Computed values

- β-Si3N4 [P63/m], C–B defect pair (C_N–B_Si), C1-symmetric defect with net charge +1: r²SCAN mean separation of the defect's boron atom from 3 neighbouring nitrogen atoms 1.490 angstrom, C-N bond distance at the defect site 1.562 angstrom, total spin moment m_spin 1 Bohr magnetons